Ru on Mo's site in free-standing monolayer 2H-MoS2 / r2SCAN+rVV10 / favored charge state with the Fermi energy at the gap centre 0.00 e
Te-substitutional P in freestanding ML GaTe / hybrid DFT (HSE06) / favored charge state with the Fermi energy at the gap centre -1 e / highest stable charge state 0.00 e / smallest stable q (signed) -1 e
vacancy of N in free-standing monolayer h-BN / hybrid DFT (HSE06) / favored charge state with the Fermi energy at the gap centre 0.00 e / highest stable charge state 1 e / smallest stable q (signed) -1 e
H-adatom-decorated Ti_W in isolated 1L 2H-WSe2 / rev-vdW-DF2 / favored charge state with the Fermi energy at the gap centre -1 e
Sn-substitutional Zn in freestanding ML SnO / r2SCAN+rVV10 (remark: a further charge may be stable) / favored charge state with the Fermi energy at the gap centre 0.00 e
H-adatom-decorated Mo_W in isolated 1L 2H-WS2 / r2SCAN+rVV10 / favored charge state with the Fermi energy at the gap centre 0.00 e
O-substitutional Bi in freestanding ML BiOCl / hybrid DFT (HSE06) (remark: a further charge may be stable) / favored charge state with the Fermi energy at the gap centre 1 e / highest stable charge state 1 e / smallest stable q (signed) -1 e
C on As's site in free-standing monolayer arsenene (buckled honeycomb) / dielectric-dependent range-separated hybrid r2SCAN / favored charge state with the Fermi energy at the gap centre 0.00 e / highest stable charge state 1 e / smallest stable q (signed) -1 e
extra S atom at an interstitial site inside free-standing monolayer TiS3 / hybrid DFT (HSE06) (remark: a charge is only barely stable) / favored charge state with the Fermi energy at the gap centre 0.00 e / highest stable charge state 1 e / smallest stable q (signed) 0.00 e
Pd_Te point defect in suspended monolayer 2H-MoTe2 / dielectric-dependent range-separated hybrid r2SCAN (remark: a charge is only barely stable) / favored charge state with the Fermi energy at the gap centre 0.00 e / highest stable charge state 1 e / smallest stable q (signed) -1 e
Au on Se's site in free-standing monolayer InSe / hybrid DFT (HSE06) / favored charge state with the Fermi energy at the gap centre 1 e / highest stable charge state 1 e / smallest stable q (signed) -1 e
an adatom of H on free-standing monolayer SnS (puckered) / rev-vdW-DF2 / favored charge state with the Fermi energy at the gap centre 1 e
antimony atom replacing tin in a free-standing 1T-SnS2 monolayer / hybrid DFT (HSE06) / favored charge state with the Fermi energy at the gap centre 1 e / highest stable charge state 1 e / smallest stable q (signed) -1 e
N on Sb's site in free-standing monolayer antimonene (buckled honeycomb) / rev-vdW-DF2 / favored charge state with the Fermi energy at the gap centre 0.00 e
Ta_Mo+V_Se defect complex in free-standing 2H-MoSe2 single layer / hybrid DFT (HSE06) / favored charge state with the Fermi energy at the gap centre -1 e / highest stable charge state 0.00 e / smallest stable q (signed) -1 e
a vacancy of S beside a vacancy of S in the same plane in free-standing monolayer 1T-ZrS2 / hybrid DFT (HSE06) (remark: a further charge may be stable) / favored charge state with the Fermi energy at the gap centre 2 e / highest stable charge state 2 e / smallest stable q (signed) 0.00 e
freestanding 1T-HfSe2 monolayer with one F adatom / r2SCAN+rVV10 / favored charge state with the Fermi energy at the gap centre -1 e
O on Se's site in free-standing monolayer 1T-ZrSe2 / hybrid DFT (HSE06) / favored charge state with the Fermi energy at the gap centre 0.00 e / only thermodynamically stable charge state 0.00 e
freestanding single layer of puckered GeS missing two neighboring sulfur atoms from one plane / hybrid DFT (HSE06) (remark: a further charge may be stable) / favored charge state with the Fermi energy at the gap centre 0.00 e / highest stable charge state 1 e / smallest stable q (signed) -1 e
Ti adatom on a freestanding GaS monolayer / r2SCAN+rVV10 / favored charge state with the Fermi energy at the gap centre 0.00 e
Au on Pt's site in free-standing monolayer 1T-PtSe2 / hybrid DFT (HSE06) / favored charge state with the Fermi energy at the gap centre 0.00 e / highest stable charge state 1 e / smallest stable q (signed) -1 e
free-standing monolayer phosphorene with an Cu adatom / hybrid DFT (HSE06) / favored charge state with the Fermi energy at the gap centre 1 e / highest stable charge state 1 e / smallest stable q (signed) -1 e
In on Ge's site in free-standing monolayer GeSe (puckered) / rev-vdW-DF2 / favored charge state with the Fermi energy at the gap centre -1 e